Calculated properties

Within optB88-vdW//rev-vdW-DF2, CF₃CO(ads) → CF₃(ads) + CO(ads) on N-covered Rh(111), initial N coverage 4.0 atoms nm⁻² (in-plane cell area 1.01 nm²) (remark: not checked against measurements) is found to have a ΔE_rxn (species adsorbed separately) of -0.84 eV.

Within optB88-vdW//rev-vdW-DF2, the reaction Si(CH3)(OCH(CH2N(CH3)2)(CH3))* → dmap* + SiCH3* on Cu(111) (dmap: 1-dimethylamino-2-propoxide) (remark: not checked against measurements) is found to have a ΔE_rxn (species adsorbed separately) of 0.76 eV.

Within r2SCAN+rVV10, the reaction Si-O + NH3 → Si-NH2 + H-O of one molecule with one Si-O bond in amorphous Al₂SiO₅ network (one typical site, d(Si–O) = 1.57 Å, ∠Si–O–Al = 162°, attacked Si coordination 4 O, leaving O coordination 1 Si + 1 Al) (remark: this method missed its lab check on reaction energies; a learned potential made the glass; other bonds change too; the search is unsure in glasses with a metal; the attacked bond doesn't fully break) is found to have an overall reaction energy from the free gas molecule and guest-free glass to the product (negative if downhill) of 0.89 eV.

Within rev-vdW-DF2, the dissociation of adsorbed NH₃ into adsorbed NH₂ and H on NH-precovered Mo(110) (12.5 NH per nm²) (in-plane cell area 1.12 nm²) (remark: not checked against measurements) is found to have a ΔE_rxn (species adsorbed separately) of -0.46 eV.

the reaction SiBr* + H* → HBr* + Si* on Si-terminated C49-TiSi2(021) (axes a < c < b) was studied in optB88-vdW//rev-vdW-DF2 (remark: not checked against measurements), where its ΔE_rxn (species adsorbed separately) equals 1.43 eV.

The reaction Si-O + H2 → Si-H + H-O of one molecule with one Si-O bond in borophosphosilicate glass with three B and two P to 14 Si (modelled as Si28B6P4O75) (lowest found in a search over such bonds) was studied in PBE0-D3(BJ) on r2SCAN+rVV10 geometries (remark: the same calculation in r2SCAN+rVV10 missed its lab check on reaction energies; the glass is a bond-switching model; includes a lasting rearrangement of the glass), where its overall reaction energy from the free gas molecule and guest-free glass to the product (negative if downhill) equals 0.40 eV.

Within optB88-vdW//rev-vdW-DF2, BNB(a) → BN(a) + B(a) on the Ru(101̄5) facet (remark: not checked against measurements) is found to have a ΔE_rxn (species adsorbed separately) of -0.24 eV.

Within r2SCAN+rVV10//rev-vdW-DF2, splitting of chemisorbed SiH₃F into adsorbed SiH₂F and a hydrogen adatom on Si-terminated Mo₅Si₃(110) (remark: not checked against measurements) is found to have a ΔE_rxn (species adsorbed separately) of -0.70 eV.

Within optB88-vdW//r2SCAN+rVV10, the reaction HfCp(NMe2)3 → Hf(C5H5)(NMe2)2* + NMe2* (HfCp(NMe2)3 = (cyclopentadienyl)tris(dimethylamido)hafnium) at a full inhibitor layer of butyl(dimethylamino)dimethylsilane (bound by SiMe2(nBu)(NMe2) → SiC8H20N* + ½ H2; 2.0 per nm²), less one molecule per cell, on bare W(110) (1.48 nm² cell) (remark: not checked against measurements; other bonds change too) is found to have a reaction energy from the separated reactants to the adsorbed products of -1.89 eV.

Within optB88-vdW//r2SCAN+rVV10, the reaction Mo(CO)6 → Mo(CO)5* + CO on hydroxylated monoclinic ZrO₂ (1̄11) surface with a bridging OH density of 4.5 nm⁻² (A = 1.33 nm² per cell) (remark: not checked against measurements) is found to have a reaction energy from the separated reactants to the adsorbed products of -0.31 eV, a reaction energy from the separated reactants to the separated products of -0.09 eV and a gaseous product desorption energy of 0.23 eV.

Within rev-vdW-DF2, the reaction MoO2Br2* → MoO2Br* + Br* on Si-terminated Mo3Si(110) (remark: this method puts whole depositions too far uphill) is found to have a ΔE_rxn (species adsorbed separately) of 0.05 eV.

the surface step TiBr₄* + AlI₃* → AlBrI₃* + TiBr₃* on the aluminum-terminated (110) face of Al₃Ti was studied in rev-vdW-DF2 (remark: this method puts whole depositions too far uphill; the program warned about an electronic state), where its ΔE_rxn (species adsorbed separately) equals 1.12 eV.